Computed values

ordered Pd5SnTe1.5Se0.5 [Amm2]; r2SCAN+D3(BJ); ρ: 9.487 g/cm3; mean nearest-neighbour (NN) spacing: 2.640 Å; unit cell dimension a: 5.660 Å; unit-cell edge length b: 5.660 Å; cell parameter along the c axis: 19.27 Å; average nearest-neighbor distance around Te (CN = 4): 2.640 Å